Calculated properties

Task: estimate the PBEsol on HSE06 geometries result for the nitrogen-copper pair (N_O–Cuᵢ) in α-quartz SiO₂ (P3₂21, No. 154) (+1 charge state, S = 1/2, symmetry close to C1).
Answer: net spin magnetization summed over all Cu sites 0.49 electrons, net spin magnetization summed over all N sites 0.30 electrons, net spin magnetization summed over all O sites 0.19 electrons and net spin magnetization summed over all Si sites 0.01 electrons

Task: estimate the r2SCAN on HSE06 geometries result for the copper-nitrogen pair (Cu_Zn–N_O) in zincite (ZnO) (q = +2, S = 1, approx. Cs point group).
Answer: net spin magnetization summed over all Cu sites 0.48 electrons, net spin magnetization summed over all N sites 0.99 electrons, net spin magnetization summed over all O sites 0.45 electrons and net spin magnetization summed over all Zn sites 0.07 electrons

Task: estimate the PBEsol on HSE06 geometries result for a copper-for-gallium substitution (Cu_Ga) in wurtzite GaN (P6₃mc, No. 186) (q = -1, S = 1/2, approximate Cs symmetry) (remark: not a gapped ground state in this method).
Answer: net spin magnetization summed over all Cu sites 0.51 electrons, net spin magnetization summed over all Ga sites 0.03 electrons and net spin magnetization summed over all N sites 0.46 electrons

Task: estimate the r2SCAN on HSE06 geometries result for a copper-for-gallium substitution (Cu_Ga) in monoclinic Ga₂O₃ (q = +1, S = 3/2, 6-fold coordinated Ga site with a mean O–Ga distance of 2.00 Å, approximate Cs symmetry).
Answer: net spin magnetization summed over all Cu sites 1.02 electrons, net spin magnetization summed over all Ga sites -0.02 electrons and net spin magnetization summed over all O sites 2.00 electrons

Task: estimate the r2SCAN on HSE06 geometries result for a copper-for-titanium substitution (Cu_Ti) in anatase TiO₂ (q = +1, S = 2, approx. Cs point group) (remark: a lower, rearranged state exists).
Answer: net spin magnetization summed over all Cu sites 1.02 electrons, net spin magnetization summed over all O sites 3.04 electrons and net spin magnetization summed over all Ti sites -0.07 electrons